Simulation summary

Br substituting for S in UPS (P4/nmm) (25% Br) was studied in HSE06 hybrid DFT, where its net spin magnetisation per cell equals 10.11 μB and its highest spin magnetic moment among all atomic sites equals 2.297 μB.
Cu substituting for Cd in ilmenite CdSnO3 (R-3) (1 in 8) was studied in DFT (PBEsol), where its net spin magnetisation per cell equals 0.999 μB and its highest spin magnetic moment among all atomic sites equals 0.608 μB.